We ran vdW-DF2 on NbBiCl in P3m1, #156 and found that its average DOS within approximately ±0.2 eV of the Fermi level is 0.736 states/eV per atom and its Fermi velocity averaged over the Fermi surface is 3.550 10⁵ m/s.

We ran PBE on CdSnO₃ in R32, #155 and found that its heat of formation is -1.4 eV atom⁻¹.

We ran rev-vdW-DF2 on NbWSe3Te in P3m1 (-1% biaxial strain in the (0001) plane) and found that its (0001) out-of-plane strain is 0.417 %.

We ran PBE on Nb4Fe2C in Fd-3m and found that its net spin moment is 0.5 Bohr magnetons per atom.

When MnNiP2S6 in C2 is calculated with PBEsol (remark: doubtful: the gap is so narrow that the bands may be inverted), the direction-averaged hole mass m_h (harmonic mean) is 0.700 m₀.

When TiRh in P4/mmm, #123 (-3% biaxial strain in the (110) plane) is calculated with PBE, the unit-cell edge length a is 2.974 Å, the lattice parameter c is 3.313 Å, the ρ is 8.565 g/cc, the average distance from each atom to its closest neighbor is 2.620 Å, the minimum first-shell coordination distance d_min of Ti is 2.620 Å and the maximum first-shell bond length around titanium is 2.974 Å. When unstrained TiRh (CuAu type, P4/mmm) is measured, a = 4.173 Å. When unstrained TiRh (phase not stated) is measured, the density is 8.31 g/cm³.

We ran PBE on NbMoN₂ in P3̄m1, #164 (+2% biaxial strain in the (11-20) plane) and found that its volume per atom is 11 A^3/atom.

We ran r2SCAN on Si₃C in P2₁/m, #11 (on the lattice of Ge3C) and found that its average distance from each atom to its closest neighbor is 2.087 Å and its mean first-shell distance at the Si site is 2.224 Å.

When NbW₂Mo₂ in Cm, #8 is calculated with PET-MAD-S 1.6 (machine-learned potential), the volume per atom is 16 A^3/atom.

We ran vdW-DF on MgAg₂ in Fd3̄m, #227 and found that its average DOS within approximately ±0.2 eV of the Fermi level is 0.376 states/eV per atom, its shear modulus (VRH average) is 21.32 GPa, its E_Hill is 57.29 GPa, its single-crystal elastic constant C11 is 78.32 GPa, its single-crystal elastic constant C12 is 52.43 GPa and its single-crystal elastic constant C44 is 29.78 GPa.

We ran GW (G0W0 from PBE) on NaNbS₂ in P6₃/mmc, #194 and found that its calculated band gap is 1.0 eV.

We ran PBE on ZrTaGe2 in Pmmm and found that its volume per atom is 18 A^3/atom.